Formula	Symmetry	System	Method	Remark	Result
4H-SiC	P63mc	La on C's site, 4H polytype, hexagonal (h) C site, charge +3, La relaxed off the site, no free-carrier scattering, 1e20 defects/cm³	r²SCAN + T-matrix and Boltzmann transport	this method missed its lab check on dopants that give free carriers; the defect's scattering is probably a little low	mean defect-induced phonon scattering rate at 2 THz 6.3 ns⁻¹; mean defect-induced phonon scattering rate at 3 THz 590 ns⁻¹; mean defect-induced phonon scattering rate at 4 THz 270 ns⁻¹; mean defect-induced phonon scattering rate at 6 THz 120 ns⁻¹; mean defect-induced phonon scattering rate at 8 THz 230 ns⁻¹; mean defect-induced phonon scattering rate at 12 THz 200 ns⁻¹
clean Cu(110)	-	ordered monolayer of the amine C18H39N (R-NH2 → RNH2*, R = octadecyl), packing density 4.46 molecules/nm², 2 per supercell	optB88-vdW on rev-vdW-DF2 geometries	not checked against measurements; noisy by about 0.05 eV	work function of the surface without the monolayer 4.74 eV
monoclinic hafnium oxide	No. 14	Al-Sc pair (Al_Hf–Sc_Hf), charge -1, spin 1/2, about C1 symmetry, nucleus: Sc with 7 O at 2.04 to 2.76 Å, part of the defect, 2.76 Å from the atom with the most spin	DD-PBE0 on HSE06 geometries	not checked against measurements; this charge is never the stable one	nuclear quadrupole coupling constant of ⁴⁵Sc -33.3 MHz
amorphous GaZnO_x (Ga/Zn = 2/1)	-	O atom (bonded to 2 Ga and 1 Zn; 3.46 Å from the defect) at an O vacancy (charge +2; the missing O was bonded to 3 Ga; nearest metals Ga at 2.3 Å, Ga at 2.4 Å, Ga at 2.7 Å, Zn at 2.9 Å and Ga at 3.1 Å)	r2SCAN	such values missed their lab check; a learned potential made the glass; includes a lasting rearrangement of the glass	oxygen-17 quadrupolar coupling C_Q -6.52 MHz; asymmetry ηQ of the quadrupole coupling tensor 0.68
MgSe4Zn3	No. 215	H atom occupying a Se lattice site (H_Se), ordered alloy	DD-RSH-CAM	this method missed its lab check	trap level Et − Ev (-/+) 2.63 eV; trap depth Ec − Et (-/+) 0.74 eV
H_i in a-In-Ta-O (In:Ta = 5:1)	-	mean over sites, Fermi level at the conduction band minimum, against ½H2	HISS	a learned potential made the glass; not checked against measurements; single trapped electrons weren't searched, and may be lower in hybrids; some of its traps are shallow in r2SCAN, and may ionise in a larger cell	E^f (q = -1) 0.20 eV
clean Co(0001)	-	C atom (bonded to 3 H and C; 3.8 Å above the adsorbate-free surface's top heavy atom) of intact adsorbed AlEt3, at a coverage of 1.19/nm²	r²SCAN on r²SCAN+rVV10 geometries	partly dissociated, with a bond stretched by over 18%; at best metastable, as a reacted form is lower	Bader atomic charge q(C) in the electronic ground state 0.01 e
aqueous Ge-O scission with F⁻ as the etching species (Ge(OGeH3)2(OH)-OGeH3 cluster for GeO2)	-	3 added explicit waters, c(etchant) = 1 mol/L, along the associative path	PBE0-D3(BJ)/SMD//B3LYP-D4	this method missed its lab check	ΔG(separated reactants → product complex) at 25 °C 29.5 kJ/mol
elementary step AlHI2* → AlI2* + H* on the Al/Cu-terminated θ-CuAl2(101) surface	-	-	RPBE//rev-vdW-DF2	-	forward activation barrier from the adsorbed reactant 0.17 eV; transition-state energy referenced to the vapour-phase reactant -0.70 eV
OH-Si(111) (every atop Si site bearing one OH)	-	etch step (*Si)3Si(OH) + HBr(g) → (*Si)3SiBr + H2O(g) (HBr replacing OH), periodic slab with a lateral area of 1.15 nm²	HSE06-D3(BJ)//r²SCAN+rVV10 with a ωB97M-V cluster correction	not checked against measurements; a proton is already shared or passed in the adsorbed state	adsorption energy of the pre-reaction complex (negative if exothermic) -0.54 eV
initially bare Ru(10-10), after adsorbing 17.4 S per nm²	-	reaction H2S(g) → S(surface) + H2(g), 0.92 nm² cell	rev-vdW-DF2//r²SCAN+rVV10	r2SCAN+rVV10 missed its lab check; a rebuilt layer, which a real surface needn't reach; r2SCAN+rVV10's magnetism here may be an artefact	ΔEr averaged over coverage from 0 to this value -1.22 eV
interstitial H near the interface of SiO2 on relaxed Si0.25Ge0.75(001)	-	distance to interface 2 = 2.8 Å, in a-SiO2, CN(Ge) = 1 at q = +1, CN(H) = 1 at q = -1	r2SCAN	one site in one model; the defect moves or rebonds away from this site; the same calculation in HSE06 missed its lab check	thermodynamic charge-state transition energy (0/-1) from the valence band top of Si0.25Ge0.75 0.07 eV
low-density non-crystalline InGaZnO4 (mass density 5.53 g/cm³)	-	In atom (bonded to 6 O; 3.33 Å from the defect) at two interstitial H from a split H2 (charge 0; as one H on metal and a hydroxyl; the metals nearest to either H are Zn at 1.6 Å, Ga at 2.4 Å, Zn at 2.5 Å, Ga at 2.6 Å and Zn at 2.7 Å)	LAK on r²SCAN geometries	such values missed their lab check, which had only other elements; a learned potential made the glass	¹¹⁵In quadrupolar coupling constant C_Q 136 MHz
COOH on acac-precovered Rh(111) (1.9 acac/nm²)	-	1.57 nm² cell, acac: acetylacetonate	rev-vdW-DF2	-	sum of net atomic Bader charges over the adsorbate -0.25 e; work function change upon adsorption, ΔΦ 0.13 eV; highest-frequency harmonic mode of the adsorbate 2875 cm^-1
hydrolysis of Si(OSiH3)2(OH)–OH (a cluster mimicking SiO2) at the Si–O bond promoted by H3PO4(aq)	-	3 added explicit waters, c(etchant) = 1 mol/L, along the associative path	ωB97M-V/SMD//B3LYP-D4	this method missed its lab check	electronic energy of the reactant complex relative to the isolated reactants -58.5 kJ/mol; electronic energy ΔE of the first TS (formation of the silicon-oxygen bond) with the isolated reactants as zero -12.5 kJ/mol; electronic energy of INT (adduct) relative to infinitely separated reactants -14.1 kJ/mol; electronic energy of TS2 (Si–O bond cleavage and 2 H transfers) relative to separated reactants 18.7 kJ/mol; product complex (PC) electronic energy relative to infinitely separated reactants -45.3 kJ/mol
amorphous Ga-Zn oxide (Ga:Zn = 1:5)	-	O atom (bonded to 1 Ga and 2 Zn at 1.79 to 1.93 Å), defect-free, quenched sample 5	r2SCAN	such values missed their lab check; a learned potential made the glass; the sign means little, as η is near 1	oxygen-17 quadrupolar coupling C_Q 3.77 MHz; asymmetry ηQ of the quadrupole coupling tensor 0.92
encounter complex in the gas-phase protolytic reaction of Ga(C2H5)(NH2)2 with NH3 yielding Ga(NH2)3 and C2H6	-	spin singlet	r²SCAN-D4//ωB97X-D3(BJ)	not checked against measurements	enthalpy relative to the separated reactants at 298 K -58.9 kJ/mol
amorphous InGaO_x (In/Ga = 1/1)	-	Ga atom (bonded to 4 O and 1 H; to 4 O without the defect; 1.62 Å from the defect) at an O vacancy holding two H (charge 0; as two H on metals; the missing O was bonded to 3 Ga; nearest metals Ga at 1.6 Å, Ga at 2.1 Å, Ga at 2.4 Å, In at 3.3 Å and Ga at 3.4 Å)	r2SCAN	not checked against measurements; a learned potential made the glass; includes a lasting rearrangement of the glass; with the core hole its sign may differ	initial-state chemical shift of the Ga 1s binding energy from its mean in the defect-free film 0.17 eV; initial-state ΔBE(Ga 1s) vs. the same atom without the defect 0.26 eV
a-Si3N4 (4.3 F nm⁻², 4.3 NH nm⁻²)	-	etch step (*N)2(*NH)SiF + HCl(g) → (*N)(*NH)SiClF + *NH (HCl breaking the Si-N back bond (to *N)), central Si with r(Si–F) = 1.59 Å and r(Si–N) = 1.69, 1.80, 1.84 Å before reaction, scissile bond 1.80 Å, A_cell = 1.16 nm²	rev-vdW-DF2//r²SCAN+rVV10	not checked against measurements; one patch of a glass that a learned potential made; one site of one small amorphous model; the surface is metastable, as it has a lower form	adsorption energy of the pre-reaction complex (negative if exothermic) -0.39 eV; reaction energy E_rxn of product formation at the best site located, referenced to infinitely separated reactants -1.40 eV
non-crystalline ZrF4	-	reaction Zr* + 4 F* + Ga(NMe2)3(g) → Zr vacancy + ZrF3(NMe2)(g) + GaF(NMe2)2(g) at a top Zr atom (originally bonded to 6 F), lateral cell area of 1.39 nm²	r²SCAN+rVV10	this method missed its lab check on which materials etch; one site of one small amorphous model	energy of the overall reaction per atom removed 3.37 eV
Ca-doped monoclinic Hf0.25Zr0.75O2 (P21/c) with Ca on 6.25% of cation sites and charge-compensating vacancies on 3.12% of O sites	-	0 GPa, Zr23Hf7Ca2O62 quasirandom supercell, single configuration	PBEsol	not checked against measurements	energy relative to the polar o-phase (Pca2_1) -42.2 meV per formula unit
silicon substituted for carbon near the interface of SiO2 with the (1-100) face of 4H-SiC	-	site in the amorphous SiO2 film, 0.2 Å off interface 2, bonds to 1 oxygen and 3 silicon	TASK	one site in one model; one charge is only metastable; the same calculation in HSE06 missed its lab check	Fermi level above the 4H-SiC VBM at which charge states 0 and -1 have equal formation energy 3.32 eV; Fermi level above the 4H-SiC VBM at which charge states -1 and -2 have equal formation energy 3.66 eV
sapphire (alumina)	-	C atom occupying an O lattice site (C_O), spin-polarized, total moment 1 μB at charge state -1 and 0 μB at charge state -2, not the lowest-energy structure but a metastable one at charge state -2	r2SCAN	such values missed their lab check	Franck–Condon energy EFC in final charge state -1, from the ground-state geometry of initial charge state -2 1.31 eV; Huang–Rhys factor on the q = -1 potential energy surface, starting from the q = -2 structure 17; effective harmonic phonon energy of the q = -1 potential energy curve in the -1/-2 configuration coordinate diagram 69 meV; Franck–Condon energy EFC in final charge state -2, from the ground-state geometry of initial charge state -1 1.30 eV; Huang–Rhys factor on the q = -2 potential energy surface, starting from the q = -1 structure 17; effective harmonic phonon energy of the q = -2 potential energy curve in the -1/-2 configuration coordinate diagram 68 meV
CHCCCHO/Ir(100)	-	-	optB88-vdW//rev-vdW-DF2	the same calculation in rev-vdW-DF2 missed its lab check	formation energy w.r.t. CH4(g) + H2O(g) + H2(g) 4.51 eV